isolated Co adatom on Ru(0001) under 3% biaxial compressive strain / transition-state theory on r²SCAN+rVV10 (remark: not checked against measurements; only a scale, as the barrier is under 3 kT) / adatom hop rate per path along the easy diffusion direction at 400 °C: 1.8e+11 s⁻¹